formula; symmetry; functional; electronic DOS in a window of about ±0.4 eV centered on the Fermi energy [states/eV per atom]
Sc2OSeTe; R3m; GGA-PBE; 0.157
Nb2WMoSe8; Imm2; LDA; 0.396